First-principles data

crystal	symmetry	system	method	remark	result	experimental value
Co7 Fe9	Pm-3m	manganese on the iron site (next to 8 Fe), x_Mn = 5.56%	PBEsol	-	density of states within about 0.4 eV of the Fermi energy 0.737 states/eV per atom; spin polarisation in the vicinity of the Fermi level -31.45 %; total spin moment per cell 72.22 μ_B; maximum atom-resolved spin moment 2.727 μ_B	-
Al3 As1 P2	P1	selenium on the arsenic site (site 1 of 2), substitution level 1/4	PBE+D3(BJ)	doubtful	total spin moment per cell 0.281 μ_B; maximum atom-resolved spin moment 0.008 μ_B	-
(11-20) ordered HgSe₀.₅Te₀.₅ surface	R3m	slab thickness = 6.9 Å	PBE	-	ionization potential 5.2 eV	-
(11-20) ordered In₀.₅Al₀.₅N surface	P3m1	slab thickness = 5.0 Å	PBE+D3(BJ)	-	electron affinity (EA) 4.4 eV	-
Sn2Ge2Te3S3	P21	-	rVV10	-	hole conductivity effective mass (directional harmonic mean) 0.711 mₑ; energy relative to the composition-weighted average of SnGeS₃ and SnGeTe₃ in their P21/c forms 23.24 meV/atom	-
CaBe2Ge2	P4/nmm	(100) surface, 6.1 Å film	PBE+D3(BJ)	-	vacuum work function 4.2 eV	-
low cristobalite (silicon(IV) oxide)	-	-	PBE+D3	-	calculated E_gap 5.5 eV	SiO2 (phase not stated): band gap = 9.2 eV
NaLiTa2O6	R3	-	PBEsol	-	K0 121 GPa	-
Ag2 Ni1 Sn1	P4/nmm	-	PET-OMat-S (machine-learned potential)	-	K0 90 GPa	-
ordered PbS₀.₈Se₀.₂	C2/m	-	PET-MAD-S 1.6 (machine-learned potential)	-	K0 54 GPa	-
(10-10) Au1 Cu3 Sn4 surface	P-3m1	slab thickness = 11.0 Å	PBE	-	average distance from each atom to its closest neighbor 2.628 Å; vertical distance between the film's topmost and bottommost nuclei 9.520 Å; minimum nearest-neighbour distance 2.510 Å	-
Pt3S2Se4	C2/m	-	PBE+D3(BJ)	-	unit cell dimension a 6.408 Å; length of lattice vector b 11.10 Å; length of lattice vector c 4.868 Å	-
Al4Ga2Te3Se3	-	Pb substituting for Ga (next to 1 Al and 3 Se) in a sheet, 25% Pb	PBE	doubtful	electron affinity (EA) 3.9 eV	-
ordered In₀.₅Ga₀.₅AlSe₂.₅S₀.₅	Pm	-	PBEsol	-	electron band mass 0.26 mₑ	-
delafossite CuAlO2	R-3m	Ge substituting for Al, under +0.8% of biaxial strain in the (0001) plane, 1 in 7	PBEsol	-	ΔE_sub 5.5 eV	-
(10-10) Co2 Ni1 Si6 surface	P-3m1	slab thickness = 6.5 Å	MACE-MPA-0 (machine-learned potential)	-	surface formation energy 1.6 J m-2	-
Bi1 La2 O6 Ti1	R3	neutral hydrogen in an interstitial position, 30-atom supercell, referenced to the pure elements	LDA	doubtful: it includes the strain energy of another functional's geometry	formation energy -0.5 eV	-
(100) B2 Co1 Ni1 surface	C2/m	slab thickness = 3.6 Å	PBEsol	-	average distance from each atom to its closest neighbor 1.947 Å; vertical distance between the film's topmost and bottommost nuclei 2.042 Å; minimum nearest-neighbour distance 1.827 Å	-
(100) ordered Ga₀.₆Al₀.₄Sb surface	Imm2	slab thickness = 4.3 Å	PBEsol	-	surface formation energy 0.5 J m-2	-
Fe5 Ni4 Pt1	P4/mmm	-	PET-OMat-S (machine-learned potential)	-	V/N 12 A^3/atom	-
B1 Mg1 Na1 O3	C2/c	neutral boron monovacancy, 36-atom supercell, referenced to the pure elements	PBEsol	-	formation energy 10.2 eV	-
(11-20) C2 Pb1 Si1 surface	P3m1	slab thickness = 6.8 Å	HSE06	doubtful: the step to a band edge, which was taken from another method's bands, may not hold here	electron affinity (EA) 4.5 eV	-
B2 CoAl	Pm-3m	(110) surface, 6.0 Å film	PBE	-	vacuum work function 4.8 eV	-
(001) orthorhombic cobalt ditelluride surface	-	slab thickness = 3.9 Å	PBE	-	surface formation energy 0.5 J m-2	-